DFT results

Compound, Space group, Case, Functional, Substitutional energy [eV]
hexagonal Ti2Sn, "P63/mmc, no. 194", "substitutional silicon on the titanium site (Si_Ti) (11-fold site), 1 out of 24", HSE06, 1.8
triclinic Sc3S4, "P-1, no. 2", "substitutional selenium on the sulfur site (Se_S) (4-fold site), 1 out of 16", PET-OMat-S (machine-learned potential), 0.5